DFT results

Crystal; Method; Distance to the nearest Pt atom (at the step's foot) [Å]; Bader charge (at the step's foot) [e]; Magnitude of its Hirshfeld spin moment (at the step's foot) [μB]
one Al adatom at the triangular-microfaceted B step of the Pt(111) surface; PBEsol; 2.42; 1.68; 0.00